Calculated properties

monoclinic ordered Sc<sub>0.125</sub>Al<sub>0.875</sub>N (No. 8), Nb on the Al site, chemically ordered alloy, 2a site, 4 N neighbors, mean bond length 1.91 Å, elemental reservoirs by HSE06 hybrid DFT (remark: a hybrid suits this metal reservoir poorly; not checked against measurements) -> formation energy with Fermi level in mid gap 2.40 eV, most stable charge with Fermi level in mid gap 2 e, formation energy with Fermi level at valence band top (charge +2) -2.95 eV, formation energy with Fermi level at valence band top (charge +1) -0.12 eV, formation energy with Fermi level at valence band top (charge 0) 3.38 eV, formation energy with Fermi level at valence band top (charge -1) 8.11 eV
bixbyite In2O3 (Ia-3), Zn on In's site next to a vacancy of In, on the In site with 6 O neighbours at a mean 2.18 Å and the In site with 6 O neighbours at a mean 2.19 Å, net spin 4 μB at charge +2 and 3 μB at charge +1 by HISS (remark: the same atoms are lower as another defect; the spin is unsure; such values missed their lab check) -> vertical emission energy if radiative (electron capture at charge +2) 1.34 eV
HfO2 (Pca21), Ti on Hf's site next to interstitial H, charge +2, spin 1/2, about C1 symmetry, nucleus: Ti with 7 O at 1.89 to 2.43 Å and 1 H at 2.33 Å, part of the defect, 2.07 Å from the atom with the most spin by HSE06 hybrid DFT (remark: transition-metal guests' couplings missed their lab check; the electron may be partly the host's own; the orbital term is left out, and may be large) -> axial ⁴⁷Ti hyperfine coupling b (A∥ = a + 2b) 0.24 MHz
amorphous Ga-Zn oxide (Ga:Zn = 5:1), Ga atom (neighbours O at 1.83, 1.83, 1.87 and 1.90 Å; nearest metal Ga at 2.89 Å; 3.46 Å from the defect) at interstitial H (charge +1; as a hydroxyl; nearest metals Ga at 2.3 Å, Ga at 2.4 Å, Ga at 2.6 Å, Zn at 2.6 Å and Ga at 3.1 Å) by r2SCAN meta-GGA (remark: not checked against measurements; a learned potential made the glass; without the cell's charged background, about 0.2 eV higher per unit of positive charge; with the core hole its sign may differ) -> initial-state Ga 1s binding-energy shift (relative to its element's mean in the defect-free film) 0.64 eV, initial-state Ga 1s binding-energy shift (relative to the same atom without the defect) 0.37 eV
amorphous indium gallium oxide with an atomic In:Ga ratio of 1:5, O atom (bonded to 1 In and 2 Ga at 1.82 to 2.13 Å), quenched structure 6, no defects by r²SCAN with semicore states (remark: such values missed their lab check; a learned potential made the glass) -> quadrupole coupling C_Q of ¹⁷O 5.52 MHz
Sc(MeCp)3 adsorbed on Al/Sc-terminated Al3Sc(111) precovered with 6.9 H per nm², 2.03 nm² of surface per periodic cell by rev-vdW-DF2 (remark: the surface itself rearranges; the search may have missed a lower arrangement of the layer) -> shortest bond from adsorbate C to surface Sc 2.46 Å, longest Sc-C bond length within the adsorbate 2.53 Å, longest C-C bond length within the adsorbate 1.50 Å
bare cubic TaN(100), distorted, O atom (bonded to H, and to Ta of the surface) of intact adsorbed OH, coverage 0.65 per nm² by PBEsol ΔSCF on r²SCAN+rVV10 geometries (remark: its lab check passed, but had no case like this; the thin slab distorts; the surface is metastable, as it has a lower form; the slab is probably too thin, so it may be 0.4 eV off) -> core-level O 1s binding energy (from the Fermi level, calibrated to one measured line) 531.39 eV
single Ta atom adsorbed on Ir(110) by transition-state theory on RPBE with PBEsol's prefactor (remark: the same calculation in r2SCAN+rVV10 missed its lab check on barriers; the prefactor is assumed, and may be tenfold off) -> rate per path of exchange with a surface atom (25 °C) 0.065 s⁻¹, rate per path of exchange with a surface atom (100 °C) 32 s⁻¹, rate per path of exchange with a surface atom (250 °C) 37000 s⁻¹, rate per path of exchange with a surface atom (400 °C) 1.8e+06 s⁻¹
carbon substituting for oxygen near the interface of amorphous Al<sub>2</sub>O<sub>3</sub> on amorphous InGa<sub>3</sub>Zn<sub>2</sub>O<sub>8</sub>, distance from interface 1 into the amorphous InGa<sub>3</sub>Zn<sub>2</sub>O<sub>8</sub>: 1.0 Å by HISS (remark: one site in one model; a metastable level in HSE06; the glass itself may hold the carrier; the same calculation in HSE06 missed its lab check) -> transition level above valence band of amorphous InGa3Zn2O8 (-1/-2) 3.72 eV
amorphous indium zinc oxide with an atomic In:Zn ratio of 5:1, In atom (neighbours O at 2.06, 2.11, 2.13 and 2.17 Å; H at 1.89 Å; nearest metal Zn at 2.99 Å; 1.89 Å from the defect) at an O vacancy holding one H (charge +1; as H on metal; the missing O was bonded to 3 In and 1 Zn; nearest metals In at 2.1 Å, In at 2.2 Å, In at 2.6 Å, Zn at 3.3 Å and In at 3.4 Å) by HSE06 on r²SCAN geometries (remark: such values missed their lab check, which had only other elements; a learned potential made the glass) -> quadrupole coupling C_Q of ¹¹⁵In 254 MHz, field-gradient asymmetry η 0.37
amorphous InGaZnO_x (In/Ga/Zn molar ratio 2/1/2), O atom (bonded to 1 In and 3 Zn; 3.35 Å from the defect) at interstitial H (charge -1; as H on metal; nearest metals Zn at 1.6 Å, In at 1.9 Å, Ga at 3.4 Å, Zn at 3.5 Å and Zn at 3.5 Å) by r2SCAN meta-GGA (remark: such values missed their lab check; a learned potential made the glass; usually not the lowest form at this charge; the sign means little, as η is near 1) -> quadrupole coupling C_Q of ¹⁷O -3.22 MHz, field-gradient asymmetry η 0.94
tetragonal ZrO<sub>2</sub>, Mg on the Zr site by DD-RSH-CAM (remark: a further charge may be stable) -> highest stable charge 0.00 e
tetragonal Al<sub>3</sub>Zr (No. 139), complex of C at an interstitial site and a missing Al atom, Al vacancy at Wyckoff 4c, D0_23 structure by RPBE + defect scattering theory (remark: not checked against measurements) -> residual resistivity in the dilute limit (averaged over directions) 19.9 μΩ cm per at.%
wurtzite GaN (P63mc), Mg on Ga's site next to a vacancy of Ga, net spin 2 μB at charge 0 and 3 μB at charge -1, in a metastable form at charge 0 by DD-r²SCAN (remark: may be a broken-symmetry spin state; the spin is unsure; such values missed their lab check) -> emission width at 0 K (hole capture at charge -1) 0.40 eV
α-cristobalite SiO<sub>2</sub>(101) surface with 4.9 single silanol groups per nm², band of the Si-O stretch of OH bonded to Si (mixed with the motion of the slab's own bonds; 2 modes per cell) at the reacting site before the step O-HfI3* + NH3 → O-HfI2(NH2)* + HI (earlier: HfI4 binds at O-H and loses I as HI), cell covering 1.6 square nanometres by r²SCAN+rVV10 (remark: not checked against measurements) -> infrared intensity (per cell, field normal to the surface) 21 km/mol
h-BN (P63/mmc), O on N's site next to a vacancy of B, at the measured lattice, charge 0, C2v symmetry by r2SCAN meta-GGA -> mean distance from O to 2 B neighbours (for the defect's O) 1.388 Å, net spin moment 2 μB
amorphous Ga-Zn oxide (Ga:Zn = 1:1), O atom (of those within 4 Å) whose 1s level changes most at an O vacancy holding one H (charge -1; with two electrons trapped on metals) by r2SCAN meta-GGA (remark: such values missed their lab check; a learned potential made the glass; some sites may ionize in a larger cell; some sites aren't minima in HSE06; some sites include a lasting rearrangement of the glass) -> size of the quadrupole coupling C_Q of ¹⁷O (mean over 27 sites) 4.54 MHz, size of the quadrupole coupling C_Q of ¹⁷O (lowest of 27 sites) 1.74 MHz, size of the quadrupole coupling C_Q of ¹⁷O (highest of 27 sites) 6.35 MHz, scatter (1σ) of the size of the quadrupole coupling C_Q of ¹⁷O (over 27 sites) 1.30 MHz, size of the quadrupole coupling C_Q of ¹⁷O (mean over the 11 sites where it's bonded to 2 Ga and 1 Zn) 5.23 MHz, size of the quadrupole coupling C_Q of ¹⁷O (mean over the 3 sites where it's bonded to 2 Ga and 2 Zn) 2.83 MHz
hydroxyl-covered α-Al<sub>2</sub>O<sub>3</sub>(0001) bearing 5.1 bridging and 5.1 terminal OH per nm², surface O atom (bonded to 2 H and Al; donating an H bond to O; 0.1 Å below the adsorbate-free surface's top heavy atom) beside intact adsorbed aniline, surface coverage 0.73 nm⁻² by HSE06 ΔSCF on r²SCAN+rVV10 geometries (remark: at best metastable, as a reacted form is lower; a bond of the surface opens) -> core-level O 1s binding energy (from the vacuum level of the adsorbate-free surface, calibrated to one measured line) 539.43 eV, core-level O 1s binding-energy shift (relative to the substrate's own line) 2.94 eV
ordered Hf<sub>0.5</sub>Zr<sub>0.5</sub>O<sub>2</sub> (No. 7), Si on the Hf site, N↑ − N↓ equivalent to 1 μB at q = +1 and 0 μB at q = 0 by HISS (remark: it has rearranged away from the named sites; such values missed their lab check) -> vertical emission energy if radiative (electron capture at charge +1) 3.25 eV
reaction Ru(Me-amd)2(CO)2* → Ru(Me-amd)(CO)2* + Me-amd* on Ru(10-15) precovered with 23.6 B per nm², 1.69 nm² cell, Me-amd: N,N'-dimethylacetamidinate by rev-vdW-DF2 (remark: the search may have missed a lower arrangement of the layer; the barrier may be too low, as DFT didn't follow the whole path) -> Ru-N distance in the transition state (breaking bond) 3.21 Å, magnitude of the transition state's imaginary frequency (rigid slab) 43 cm-1, net Bader charge on the adsorbate in the transition state -1.46 e, zero-point correction to the forward barrier -0.06 eV
Ru(0001)/Ti(0001) coincidence interface with a solute S atom, solute on the most open Ru site, 1.01 nm² per solute atom, 16:13 surface-cell match, 13.9° rotation, Ti strain 2.2% and 2.2% by r2SCAN meta-GGA (remark: not checked against measurements; an idealized interface, with no sites tried inside the Ti) -> segregation energy from a substitutional site in bulk Ru (negative if bound) -2.29 eV
gaseous ScEt2(NH2), name: amidodiethylscandium by ωB97M-V without VV10//ωB97X-D3(BJ) (remark: not checked against measurements) -> mean static electronic polarizability 14.7 Å³
2H-MoSe2 (P63/mmc) with P on 1% of the Se sites (3.2×10²⁰ cm⁻³), bulk layered crystal, periodic array of neutral dopants, at the undoped r2SCAN+rVV10 lattice, no spin-orbit coupling by r²SCAN on r²SCAN+rVV10 geometries (remark: not checked against measurements) -> energy of the conduction valley at 0.25 of the way from K to H relative to the band edge (undoped host) 0.179 eV, change on doping in the energy of the conduction valley at 0.25 of the way from K to H relative to the band edge -0.011 eV, depth of the valence valley at K below the valence band edge (undoped host) 0.323 eV, change on doping in the depth of the valence valley at K below the valence band edge 0.027 eV
the reaction NiCp(NO)* → Ni(NO)* + (Cp)* on Ni/Si-terminated NiSi(111) precovered with 5.2 Cl per nm², 1.16 nm² cell by rev-vdW-DF2 (remark: the saddle has no imaginary mode on a rigid slab; the surface itself rearranges; the layer rearranges into a higher form than its reference, and a lower one may exist; the search may have missed a lower arrangement of the layer; a lower path may have been missed; DFT didn't follow the whole path) -> Ni-C distance in the transition state (breaking bond) 2.15 Å, net Bader charge on the adsorbate in the transition state -2.29 e, zero-point correction to the forward barrier -0.02 eV
bare Mo(110), band of the bend of SiH bonded to four Mo (the lower in wavenumber of 2 such; one mode per cell) at the reacting site before the step SiH2* → SiH* + H* (earlier: SiH4 dissociates at its bond to H, then the fragment gives H to the face), 1.1 nm² cell by rev-vdW-DF2 (remark: such values missed their lab check in r2SCAN+rVV10) -> harmonic wavenumber 436 cm-1
N vacancy with added OH near the interface of Si3N4 on the polar faces of GaN, interface 1 between GaN (Ga face, (0001)) and amorphous Si<sub>3</sub>N<sub>4</sub>, 1.2 Å into the Si<sub>3</sub>N<sub>4</sub> by HSE06 hybrid DFT (remark: one site in one model; the passivant doesn't stay bonded at the defect; this method missed its lab check) -> isotropic Ga-69 hyperfine coupling of the atom with the most spin (charge state +1) 1185.9 MHz
ZnO, complex of In on the Zn site and Li on the Zn site, ground-state structure at each charge state q by r2SCAN meta-GGA (remark: not checked against measurements) -> lowest principal value of the elastic dipole (positive if it expands the crystal) (charge 0) 1.7 eV, middle principal value of the elastic dipole (positive if it expands the crystal) (charge 0) 3.8 eV, highest principal value of the elastic dipole (positive if it expands the crystal) (charge 0) 4.1 eV
the aqueous conversion of [Fe(C2O4)2(H2O)2]²⁻ (octahedral, quintet, ligand bound by 4 carboxyl O) to [Fe(C2O4)2(H2O)]²⁻ (trigonal bipyramidal, quintet, ligand bound by 4 carboxyl O), balanced by liquid water; ligand, in any protonation state: oxalate by r²SCAN-D4/SMD//B3LYP-D4 with no outer waters (remark: not checked against measurements) -> standard Gibbs energy change at 25 °C 7.8 kJ/mol
amorphous indium zinc oxide with an atomic In:Zn ratio of 1:1, O atom (bonded to 3 In; 2.43 Å from the defect) at an O vacancy (charge +2; the missing O was bonded to 4 In; nearest metals In at 2.6 Å, In at 2.7 Å, In at 2.7 Å, In at 2.8 Å and Zn at 3.4 Å) by r2SCAN meta-GGA (remark: such values missed their lab check; a learned potential made the glass; includes a lasting rearrangement of the glass; the sign means little, as η is near 1) -> quadrupole coupling C_Q of ¹⁷O 5.50 MHz, field-gradient asymmetry η 0.98
gaseous AsH(iPr), name: hydrido(isopropyl)arsenic by G0W0@ωB97X-D3(BJ)//ωB97X-D3(BJ) (remark: not checked against measurements) -> binding energy of occupied level 1 (counted from the highest, with levels of like energy grouped) 8.5 eV, binding energy of occupied level 2 (counted from the highest, with levels of like energy grouped) 9.6 eV, binding energy of occupied level 3 (counted from the highest, with levels of like energy grouped) 9.9 eV, binding energy of occupied level 4 (counted from the highest, with levels of like energy grouped) 11.5 eV, binding energy of occupied level 5 (counted from the highest, with levels of like energy grouped) 12.5 eV, binding energy of occupied level 6 (counted from the highest, with levels of like energy grouped) 12.7 eV
O vacancy near the interface of Hf<sub>0.5</sub>Zr<sub>0.5</sub>O<sub>2</sub>/SiO<sub>2</sub> on the (001) surface of Si, 2.2 Å into amorphous SiO<sub>2</sub> from interface 4, the lower (001) face of Si against SiO<sub>2</sub>, site bonded to 2 Si by HSE06 hybrid DFT (remark: one site in one model) -> net spin moment (charge state +1) 1 μB, shortest distance across the vacancy, Si-Si (charge state +1) 3.13 Å, largest Hirshfeld spin of one atom, on Si (charge state +1) 0.63 μB
β-Si<sub>3</sub>N<sub>4</sub>(0001) with surface densities of 6.0 nm⁻² for NH<sub>2</sub> and 6.0 nm⁻² for NH, band of the Si-N stretch of NH bonded to Hf and Si (mixed with the rock of NH2 bonded to Si; one mode per cell) at the reacting site after the step N-H* + HfCp(NMe2)3 → N-Hf(C5H5)(NMe2)2* + HNMe2, cell covering 1.5 square nanometres by DFT (PBEsol) (remark: such values missed their lab check in r2SCAN+rVV10; the product may have lower forms) -> harmonic wavenumber 877 cm-1